Within r²SCAN, NdPdAs [P63/mmc] is found to have a bulk modulus of 105 GPa.
Na4SiSe4 [Pnma] was studied in r²SCAN, where its bulk modulus equals 21 GPa.
Within r²SCAN, LiAlO2 (lithium aluminate) [Pna21] is found to have a bulk modulus of 100 GPa.
Within r²SCAN, Ca3AsP2 [P-62m] is found to have a bulk modulus of 54 GPa.
Cs8Cd7In8MoF48 [Cm] was studied in r²SCAN, where its bulk modulus equals 33 GPa.
Within r²SCAN, HfNiAu [I4mm] is found to have a bulk modulus of 174 GPa.
NaFe3O5 [Pnnm] was studied in r2SCAN+U, where its bulk modulus equals 133 GPa.
Within r²SCAN, Cu11Sb3 [Amm2] is found to have a bulk modulus of 119 GPa.
B2 HoCd was studied in r²SCAN, where its bulk modulus equals 64 GPa.
Within r2SCAN+rVV10, Sc2NiAl4Si2 [I4/mmm] is found to have a bulk modulus of 111 GPa.
Ta2Mn [I4/mmm] was studied in r²SCAN, where its bulk modulus equals 236 GPa.
Ta4Os [R-3m] was studied in r²SCAN, where its bulk modulus equals 246 GPa.